Computed values

At the PBEsol level, Cd₂NF (#166) shows a density of states within about 0.2 eV of the Fermi energy of 0.159 states/eV per atom and a ⟨vF⟩ of 2.312 10⁵ m/s.

At the PBEsol level, the (010) face of Mo₂GeSi₃ (#38) (6.8 Å film) shows a density of states within about 0.2 eV of the Fermi energy of 0.635 states/eV per atom.

According to PBEsol, the (010) face of AgS (#15) (6.4 Å film) has a density of states within about 0.2 eV of the Fermi energy of 0.909 states/eV per atom.

According to r2SCAN+rVV10, NbMoAs₄ (#12) has a density of states within about 0.2 eV of the Fermi energy of 0.536 states/eV per atom.

At the PBEsol level, W₂Cr₅ (#12) shows a density of states within about 0.2 eV of the Fermi energy of 0.702 states/eV per atom, a Hill-averaged shear modulus GH of 131.7 GPa, a Hill-averaged Young's modulus of 342.5 GPa, a ν_VRH of 0.300, a longitudinal sound speed in the polycrystalline material of 6.250 km s⁻¹ and a polycrystalline shear wave velocity of 3.340 km s⁻¹.

According to WC, the (110) surface of K (Im-3m) (11.2 Å film) has a density of states within about 0.2 eV of the Fermi energy of 0.883 states/eV per atom.

According to r2SCAN+D4, alpha′-Ag₃In (#221) has a density of states within about 0.2 eV of the Fermi energy of 0.295 states/eV per atom and a ⟨vF⟩ of 12.81 10⁵ m/s.

At the PBE level, the (100) surface of PdNiSi2 (P21) (13.6 Å film) shows a density of states within about 0.2 eV of the Fermi energy of 0.365 states/eV per atom.